Calculated properties

formula; space group; system; functional; remark; result
orthorhombic MnNaAsO4; No. 62; +1.2% shear strain between [010] and [100]; PBE; not the ground state; magnetization M 0.71 Bohr magnetons per atom
tetragonal strontium ruthenium tin oxide (Sr3Ru2SnO9); No. 123; +2% biaxial strain in the (110) plane, other dimensions held; MACE-MPA-0 (machine-learned potential); -; "elastic strain energy 11.10 meV atom⁻¹; avg. in-plane stress (+ = tension) 6.475 GPa"
wurtzite aluminum phosphide; -; +2% uniaxial strain along [1-100], other dimensions held; BLYP; -; lowest optical phonon frequency at Γ (imaginary shown as negative) 113.8 cm^-1
orthorhombic AlBN2; No. 25; -; rev-vdW-DF2; -; formation energy -0.94 eV per atom
orthorhombic GeZr2TiO8; No. 25; on the lattice of HfZr2TiO8; PBE; -; electron effective mass m* 0.53 m0
monoclinic ordered Ge0.375Si0.625; No. 8; -; PBEsol; -; "a 12.93 angstrom; length of lattice vector b 3.900 angstrom; c-axis length 6.750 angstrom; density 3.550 g/cm3; avg. NN distance rNN 2.367 angstrom; β (conventional cell) 100.0 deg"
monoclinic intermetallic Ag5CuSn2; No. 6; -0.5% uniaxial strain along [100]; PBEsol; -; "density of electronic states g(E) within roughly 0.2 eV on either side of the Fermi level 0.258 states/eV per atom; elastic strain energy 0.121 meV atom⁻¹; σ (uniaxial, tension positive) -0.416 GPa"
monoclinic VScO2F2; No. 15; -; PBE+U; -; cell volume per atom 13.7 Å³/atom
BaCaSb4; Pm; +1.6% biaxial strain in the (001) plane; PBEsol; doubtful; density of electronic states g(E) within roughly 0.2 eV on either side of the Fermi level 0.256 states/eV per atom
cubic nickel silver germanide (Ni2AgGe); No. 225; -; PBEsol; -; "density of electronic states g(E) within roughly 0.2 eV on either side of the Fermi level 0.578 states/eV per atom; average band velocity magnitude at EF 5.679 10⁵ m/s; isotropic shear modulus μ (Hill approximation) 10.24 GPa; Hill-averaged Young's modulus 30.12 GPa; elastic constant C11 180.7 GPa; elastic constant C12 171.5 GPa"
cubic perovskite strontium lithium hydride; -; -; PBEsol; -; calculated direct band gap 2.649 eV
tetragonal strontium tin bromide (SrSnBr4); No. 129; at 3 GPa; PBE0@PBE; -; calculated bandgap energy 3.89 eV